DFT results

We ran transition-state theory with Eckart tunneling on ωB97M-V//ωB97X-D3(BJ) on the gas-phase ligand exchange PtCl2(CO)2 + BH3 → PtHCl(CO)2 + BH2Cl (remark: not checked against measurements; overstated, as the saddle lies below the reactants) and found that its log10 of the rate constant in cm³ molecule⁻¹ s⁻¹ (100 °C, high-pressure limit) is -12.1, its log10 of the rate constant in cm³ molecule⁻¹ s⁻¹ (200 °C, high-pressure limit) is -12.3, its log10 of the rate constant in cm³ molecule⁻¹ s⁻¹ (300 °C, high-pressure limit) is -12.5 and its log10 of the rate constant in cm³ molecule⁻¹ s⁻¹ (400 °C, high-pressure limit) is -12.6.